DFT results

1. Be3SeTe3Zn [Pm, No. 6]: hybrid DFT (HSE06) calculated lowest direct bandgap 2.285 eV, directional harmonic mean hole mass ⟨1/mh*⟩⁻¹ 0.297 m_0
2. C5Nb2VW2 [P3m1, No. 156]: DFT (r2SCAN) D_calc 10.37 g/cm³, mean distance to the closest neighbouring atom 2.183 angstrom, unit-cell edge length a 2.956 angstrom, lattice constant c 14.06 angstrom, average of the 6 shortest interatomic distances from the V site 2.150 angstrom
3. HfMoZr [I4mm, No. 107], at the lattice parameters of ZrNbMo: r²SCAN-L DOS near EF (about ±0.2 eV) 1.455 states/eV per atom, mean Fermi velocity ⟨vF⟩ 3.142 10⁵ m/s
4. Br5GaK4 [I4, No. 79]: DFT (PBEsol) mean atomic volume 34.0 Å³ per atom